First-principles data

## C8H26Br6O4S4Te in #2
r2SCAN+rVV10 results
occupation n_4p per Br atom: 5.4
centre of gravity of the occupied Br 4p states with respect to the top of the valence band: -1.24 eV

## PbCu4(SeO3)4Br2 in #15
r²SCAN results
first-neighbor distance r(Se–O): 1.68 Å
first-neighbor distance r(Cu–O): 1.91 Å
first-neighbor distance r(Pb–O): 2.62 Å
first-neighbor distance r(Cu–Br): 2.98 Å

## SrAl2Te4 in #66
r2SCAN+rVV10 results
heat of formation: -1.00 eV per atom

## Sb2OSe2 in C2/m
r2SCAN+rVV10 results
shear modulus: 19.8 GPa
elastic modulus: 48.6 GPa
ν: 0.23
crystal density: 5.80 g/cm³
bulk modulus −V(∂P/∂V): 26.7 GPa
AU: 3.1

## SrLa3Al8 in P3m1
r²SCAN results
Im ε_inter at ħω = 3 eV: 14
Im ε_inter at ħω = 5 eV: 7.1

## NaCdF4 in #14
r²SCAN results
heat of formation: -2.18 eV per atom

## LaPtIn3 in #107
r²SCAN results
free-carrier plasma energy without interband screening: 4.74 eV
smallest eigenvalue of the unscreened plasma frequency tensor: 4.31 eV
lowest-energy plasmon: 11.73 eV
Q_LSP (−ε′/ε″) at 633 nm: 0.12
solar absorptivity of the opaque material: 41 %
visible light transmission (VLT) through a 10 nm film: 25 %

## Y2Ir3Sn5 in #36
r²SCAN results
heat of formation: -0.68 eV per atom